First-principles data

| crystal | theory | remark | thermodynamic threshold (T = 0 K) [eV] |
|---|---|---|---|
| gas-phase dissociative electron attachment e⁻ + Sn(MeCp)2 → Sn(MeCp) + MeCp⁻ | r2SCAN-D4//ωB97X-D3(BJ) | not checked against measurements | 1.01 |
| gas-phase dissociative ionization e⁻ + V(NtBu)H3 → VH3 + NtBu⁺ (rearranged) + 2 e⁻ | r2SCAN-D4//ωB97X-D3(BJ) | not checked against measurements; the double hybrid and the other functionals disagree | 10.36 |
| the gas-phase dissociative ionization e⁻ + Mg(EtCp)(OH) → Mg(OH) + EtCp⁺ + 2 e⁻ | CCSD(T)//ωB97X-D3(BJ) | not checked against measurements; a ground state's spin is unsure | 11.53 |
| gas-phase ion-pair formation e⁻ + Co(SiH3)(CO)4 → Co(SiH3)(CO)3⁻ (rearranged) + CO⁺ + e⁻ | PBE0-D3(BJ)//ωB97X-D3(BJ) | not checked against measurements; the double hybrid and the other functionals disagree | 13.34 |